Q: What does PBE+D3(BJ) give for Zn2SnGeS6 (space group R3) (remark: doubtful: the cell and its end members may not have kept one structure)?
A: The mixing enthalpy with respect to R3c ZnSnS$_3$ and R3c ZnGeS$_3$ is 5.218 meV per atom.